Q: What does DFT-HSE06 give for a SrCo₂Sb₂(101) slab (I4/mmm, no. 139) (4.0 Å film) (remark: doubtful)?
A: The WF is 4.63 eV.

Task: estimate the DFT-PBEsol result for a SnPtO₄(010) slab (Cmmm, no. 65) (13.2 Å film) (remark: doubtful).
Answer: WF 6.12 eV

Task: estimate the vdW-DF-cx result for a PtCuAl(110) slab (F4̄3m, no. 216) (10.2 Å film).
Answer: WF 4.63 eV

Task: estimate the SOGGA result for a MgPtPd₄(010) slab (Cmmm, no. 65) (17.4 Å film).
Answer: WF 4.97 eV

Q: What does SG4 give for a (100) film of Ta7Mo (about 9 Å thick ({110} on the underlying cubic axes), with Mn for the outermost Mo)?
A: The WF is 4.61 eV.

Q: What does HSEsol give for the (001) surface of Cu2RhSe4 (P2/m) (17.1 Å film)?
A: The WF is 5.48 eV.

Task: estimate the DFT-PBEsol result for a VMo₂(001) slab (I4/mmm, no. 139) (18.4 Å film).
Answer: WF 4.09 eV

Q: What does DFT-r2SCAN give for a (11-20) film of Zr2Zn2GaAl (about 8 Å thick, with In for the outermost Al)?
A: The WF is 4.55 eV.